{"compound": "VNb3Ta4", "space_group": "P4/mmm, no. 123", "method": "DFT (r2SCAN)", "remark": "metallic, and in good metals electrons carry most of the heat", "electronic heat conductivity λe at 300 K by the Wiedemann–Franz–Lorenz law [W m⁻¹ K⁻¹]": 30, "K/μ": 3.41, "longitudinal wave velocity [km s⁻¹]": 4.49, "sound velocity vT (shear mode) [km s⁻¹]": 2.06, "average sound speed v_avg [km s⁻¹]": 2.33, "Debye temperature [K]": 266, "minimum lattice thermal conductivity [W m⁻¹ K⁻¹]": 0.71}
{"compound": "Ti3NiAl2O", "space_group": "Fd-3m", "method": "DFT (r2SCAN)", "remark": "metallic, and in good metals electrons carry most of the heat", "electronic heat conductivity λe at 300 K by the Wiedemann–Franz–Lorenz law [W m⁻¹ K⁻¹]": 5.5, "K/μ": 1.31, "longitudinal wave velocity [km s⁻¹]": 8.29, "sound velocity vT (shear mode) [km s⁻¹]": 5.10, "average sound speed v_avg [km s⁻¹]": 5.62, "Debye temperature [K]": 713, "minimum lattice thermal conductivity [W m⁻¹ K⁻¹]": 1.9}
{"compound": "HfReSi", "space_group": "P-62m", "method": "DFT (r2SCAN)", "remark": "metallic, and in good metals electrons carry most of the heat", "electronic heat conductivity λe at 300 K by the Wiedemann–Franz–Lorenz law [W m⁻¹ K⁻¹]": 16, "K/μ": 1.57, "longitudinal wave velocity [km s⁻¹]": 5.56, "sound velocity vT (shear mode) [km s⁻¹]": 3.26, "average sound speed v_avg [km s⁻¹]": 3.62, "Debye temperature [K]": 430, "minimum lattice thermal conductivity [W m⁻¹ K⁻¹]": 1.1}
{"compound": "NiCo5", "space_group": "Amm2, no. 38", "method": "DFT (r2SCAN)", "remark": "metallic, and in good metals electrons carry most of the heat", "electronic thermal conductivity at 300 K from the Wiedemann–Franz law (PBEsol) [W m⁻¹ K⁻¹]": 280, "K/μ": 2.51, "longitudinal wave velocity [km s⁻¹]": 6.14, "sound velocity vT (shear mode) [km s⁻¹]": 3.13, "average sound speed v_avg [km s⁻¹]": 3.51, "Debye temperature [K]": 476, "minimum lattice thermal conductivity [W m⁻¹ K⁻¹]": 1.4}
{"compound": "GaCuMgLa", "space_group": "F-43m, no. 216", "method": "DFT (r2SCAN)", "remark": "metallic, and in good metals electrons carry most of the heat", "electronic heat conductivity λe at 300 K by the Wiedemann–Franz–Lorenz law [W m⁻¹ K⁻¹]": 25, "K/μ": 2.26, "longitudinal wave velocity [km s⁻¹]": 4.14, "sound velocity vT (shear mode) [km s⁻¹]": 2.19, "average sound speed v_avg [km s⁻¹]": 2.44, "Debye temperature [K]": 262, "minimum lattice thermal conductivity [W m⁻¹ K⁻¹]": 0.62}
{"compound": "HfNbCu2Si4", "space_group": "P4mm", "method": "DFT (r2SCAN)", "remark": "metallic, and in good metals electrons carry most of the heat", "electronic heat conductivity λe at 300 K by the Wiedemann–Franz–Lorenz law [W m⁻¹ K⁻¹]": 37, "K/μ": 1.45, "longitudinal wave velocity [km s⁻¹]": 6.44, "sound velocity vT (shear mode) [km s⁻¹]": 3.86, "average sound speed v_avg [km s⁻¹]": 4.27, "Debye temperature [K]": 522, "minimum lattice thermal conductivity [W m⁻¹ K⁻¹]": 1.3}
{"compound": "Pt3Sn4", "space_group": "R-3m", "method": "DFT (r2SCAN)", "remark": "metallic, and in good metals electrons carry most of the heat", "electronic heat conductivity λe at 300 K by the Wiedemann–Franz–Lorenz law [W m⁻¹ K⁻¹]": 55, "K/μ": 3.19, "longitudinal wave velocity [km s⁻¹]": 3.87, "sound velocity vT (shear mode) [km s⁻¹]": 1.82, "average sound speed v_avg [km s⁻¹]": 2.05, "Debye temperature [K]": 220, "minimum lattice thermal conductivity [W m⁻¹ K⁻¹]": 0.54}
{"compound": "La2CuZnAl6", "space_group": "P4mm", "method": "DFT (r2SCAN)", "remark": "metallic, and in good metals electrons carry most of the heat", "electronic heat conductivity λe at 300 K by the Wiedemann–Franz–Lorenz law [W m⁻¹ K⁻¹]": 39, "K/μ": 1.49, "longitudinal wave velocity [km s⁻¹]": 5.73, "sound velocity vT (shear mode) [km s⁻¹]": 3.41, "average sound speed v_avg [km s⁻¹]": 3.77, "Debye temperature [K]": 414, "minimum lattice thermal conductivity [W m⁻¹ K⁻¹]": 0.95}
{"compound": "TaB", "space_group": "Cmcm, no. 63", "method": "DFT (r2SCAN)", "remark": "metallic, and in good metals electrons carry most of the heat", "electronic heat conductivity λe at 300 K by the Wiedemann–Franz–Lorenz law [W m⁻¹ K⁻¹]": 81, "K/μ": 1.32, "longitudinal wave velocity [km s⁻¹]": 6.53, "sound velocity vT (shear mode) [km s⁻¹]": 4.01, "average sound speed v_avg [km s⁻¹]": 4.43, "Debye temperature [K]": 589, "minimum lattice thermal conductivity [W m⁻¹ K⁻¹]": 1.6}
{"compound": "In3Pt2", "space_group": "P-3m1, no. 164", "method": "DFT (r2SCAN)", "remark": "metallic, and in good metals electrons carry most of the heat", "electronic heat conductivity λe at 300 K by the Wiedemann–Franz–Lorenz law [W m⁻¹ K⁻¹]": 80, "K/μ": 2.72, "longitudinal wave velocity [km s⁻¹]": 3.97, "sound velocity vT (shear mode) [km s⁻¹]": 1.97, "average sound speed v_avg [km s⁻¹]": 2.21, "Debye temperature [K]": 242, "minimum lattice thermal conductivity [W m⁻¹ K⁻¹]": 0.59}
{"compound": "BaMgAu2Al2", "space_group": "P-3m1", "method": "DFT (r2SCAN)", "remark": "metallic, and in good metals electrons carry most of the heat", "electronic heat conductivity λe at 300 K by the Wiedemann–Franz–Lorenz law [W m⁻¹ K⁻¹]": 52, "K/μ": 1.96, "longitudinal wave velocity [km s⁻¹]": 3.88, "sound velocity vT (shear mode) [km s⁻¹]": 2.14, "average sound speed v_avg [km s⁻¹]": 2.38, "Debye temperature [K]": 249, "minimum lattice thermal conductivity [W m⁻¹ K⁻¹]": 0.56}
{"compound": "CuGa3", "space_group": "Immm", "method": "DFT (r2SCAN)", "remark": "metallic, and in good metals electrons carry most of the heat", "electronic heat conductivity λe at 300 K by the Wiedemann–Franz–Lorenz law [W m⁻¹ K⁻¹]": 58, "K/μ": 2.70, "longitudinal wave velocity [km s⁻¹]": 4.17, "sound velocity vT (shear mode) [km s⁻¹]": 2.08, "average sound speed v_avg [km s⁻¹]": 2.33, "Debye temperature [K]": 272, "minimum lattice thermal conductivity [W m⁻¹ K⁻¹]": 0.71}
{"compound": "Ir3RuSc4", "space_group": "I4/mmm, no. 139", "method": "DFT (r2SCAN)", "remark": "metallic, and in good metals electrons carry most of the heat", "electronic heat conductivity λe at 300 K by the Wiedemann–Franz–Lorenz law [W m⁻¹ K⁻¹]": 230, "K/μ": 2.03, "longitudinal wave velocity [km s⁻¹]": 5.17, "sound velocity vT (shear mode) [km s⁻¹]": 2.82, "average sound speed v_avg [km s⁻¹]": 3.14, "Debye temperature [K]": 368, "minimum lattice thermal conductivity [W m⁻¹ K⁻¹]": 0.93}
{"compound": "CuNiSb", "space_group": "F-43m, no. 216", "method": "DFT (r2SCAN)", "remark": "metallic, and in good metals electrons carry most of the heat", "electronic heat conductivity λe at 300 K by the Wiedemann–Franz–Lorenz law [W m⁻¹ K⁻¹]": 100, "K/μ": 3.95, "longitudinal wave velocity [km s⁻¹]": 4.48, "sound velocity vT (shear mode) [km s⁻¹]": 1.95, "average sound speed v_avg [km s⁻¹]": 2.20, "Debye temperature [K]": 259, "minimum lattice thermal conductivity [W m⁻¹ K⁻¹]": 0.73}
{"compound": "YRhGe2", "space_group": "Immm", "method": "DFT (r2SCAN)", "remark": "metallic, and in good metals electrons carry most of the heat", "electronic heat conductivity λe at 300 K by the Wiedemann–Franz–Lorenz law [W m⁻¹ K⁻¹]": 20, "K/μ": 2.24, "longitudinal wave velocity [km s⁻¹]": 5.12, "sound velocity vT (shear mode) [km s⁻¹]": 2.71, "average sound speed v_avg [km s⁻¹]": 3.03, "Debye temperature [K]": 339, "minimum lattice thermal conductivity [W m⁻¹ K⁻¹]": 0.83}
{"compound": "AlMg4Sc3", "space_group": "Immm, no. 71", "method": "DFT (r2SCAN)", "remark": "metallic, and in good metals electrons carry most of the heat", "electronic heat conductivity λe at 300 K by the Wiedemann–Franz–Lorenz law [W m⁻¹ K⁻¹]": 26, "K/μ": 1.61, "longitudinal wave velocity [km s⁻¹]": 6.30, "sound velocity vT (shear mode) [km s⁻¹]": 3.67, "average sound speed v_avg [km s⁻¹]": 4.07, "Debye temperature [K]": 433, "minimum lattice thermal conductivity [W m⁻¹ K⁻¹]": 0.97}
{"compound": "GaZrRh2", "space_group": "I4/mmm, no. 139", "method": "DFT (r2SCAN)", "remark": "metallic, and in good metals electrons carry most of the heat", "electronic heat conductivity λe at 300 K by the Wiedemann–Franz–Lorenz law [W m⁻¹ K⁻¹]": 40, "K/μ": 2.62, "longitudinal wave velocity [km s⁻¹]": 5.51, "sound velocity vT (shear mode) [km s⁻¹]": 2.77, "average sound speed v_avg [km s⁻¹]": 3.11, "Debye temperature [K]": 371, "minimum lattice thermal conductivity [W m⁻¹ K⁻¹]": 0.99}
{"compound": "GaIrTa", "space_group": "P-62m, no. 189", "method": "DFT (r2SCAN)", "remark": "metallic, and in good metals electrons carry most of the heat", "electronic heat conductivity λe at 300 K by the Wiedemann–Franz–Lorenz law [W m⁻¹ K⁻¹]": 11, "K/μ": 2.20, "longitudinal wave velocity [km s⁻¹]": 4.95, "sound velocity vT (shear mode) [km s⁻¹]": 2.63, "average sound speed v_avg [km s⁻¹]": 2.94, "Debye temperature [K]": 352, "minimum lattice thermal conductivity [W m⁻¹ K⁻¹]": 0.92}
{"compound": "Zn2Pd3Ba", "space_group": "P6/mmm, no. 191", "method": "DFT (r2SCAN)", "remark": "metallic, and in good metals electrons carry most of the heat", "electronic heat conductivity λe at 300 K by the Wiedemann–Franz–Lorenz law [W m⁻¹ K⁻¹]": 74, "K/μ": 2.19, "longitudinal wave velocity [km s⁻¹]": 4.27, "sound velocity vT (shear mode) [km s⁻¹]": 2.28, "average sound speed v_avg [km s⁻¹]": 2.55, "Debye temperature [K]": 284, "minimum lattice thermal conductivity [W m⁻¹ K⁻¹]": 0.69}
{"compound": "Ag2PdY3", "space_group": "P4/mmm, no. 123", "method": "DFT (r2SCAN)", "remark": "metallic, and in good metals electrons carry most of the heat", "electronic heat conductivity λe at 300 K by the Wiedemann–Franz–Lorenz law [W m⁻¹ K⁻¹]": 36, "K/μ": 2.69, "longitudinal wave velocity [km s⁻¹]": 4.08, "sound velocity vT (shear mode) [km s⁻¹]": 2.04, "average sound speed v_avg [km s⁻¹]": 2.29, "Debye temperature [K]": 239, "minimum lattice thermal conductivity [W m⁻¹ K⁻¹]": 0.56}
{"compound": "Ni2Ta", "space_group": "I4/mmm, no. 139", "method": "DFT (r2SCAN)", "remark": "metallic, and in good metals electrons carry most of the heat", "electronic heat conductivity λe at 300 K by the Wiedemann–Franz–Lorenz law [W m⁻¹ K⁻¹]": 40, "K/μ": 2.72, "longitudinal wave velocity [km s⁻¹]": 5.23, "sound velocity vT (shear mode) [km s⁻¹]": 2.60, "average sound speed v_avg [km s⁻¹]": 2.92, "Debye temperature [K]": 370, "minimum lattice thermal conductivity [W m⁻¹ K⁻¹]": 1.1}
{"compound": "SnAlMg4", "space_group": "P4/mmm, no. 123", "method": "DFT (r2SCAN)", "remark": "metallic, and in good metals electrons carry most of the heat", "electronic heat conductivity λe at 300 K by the Wiedemann–Franz–Lorenz law [W m⁻¹ K⁻¹]": 48, "K/μ": 1.68, "longitudinal wave velocity [km s⁻¹]": 5.39, "sound velocity vT (shear mode) [km s⁻¹]": 3.11, "average sound speed v_avg [km s⁻¹]": 3.45, "Debye temperature [K]": 351, "minimum lattice thermal conductivity [W m⁻¹ K⁻¹]": 0.75}
{"compound": "Zr6ON", "space_group": "R32, no. 155", "method": "DFT (r2SCAN)", "remark": "metallic, and in good metals electrons carry most of the heat", "electronic heat conductivity λe at 300 K by the Wiedemann–Franz–Lorenz law [W m⁻¹ K⁻¹]": 4.8, "K/μ": 2.11, "longitudinal wave velocity [km s⁻¹]": 5.86, "sound velocity vT (shear mode) [km s⁻¹]": 3.16, "average sound speed v_avg [km s⁻¹]": 3.53, "Debye temperature [K]": 400, "minimum lattice thermal conductivity [W m⁻¹ K⁻¹]": 0.98}
{"compound": "YCd3", "space_group": "Fm-3m", "method": "DFT (r2SCAN)", "remark": "metallic, and in good metals electrons carry most of the heat", "electronic heat conductivity λe at 300 K by the Wiedemann–Franz–Lorenz law [W m⁻¹ K⁻¹]": 50, "K/μ": 2.52, "longitudinal wave velocity [km s⁻¹]": 3.59, "sound velocity vT (shear mode) [km s⁻¹]": 1.83, "average sound speed v_avg [km s⁻¹]": 2.05, "Debye temperature [K]": 215, "minimum lattice thermal conductivity [W m⁻¹ K⁻¹]": 0.50}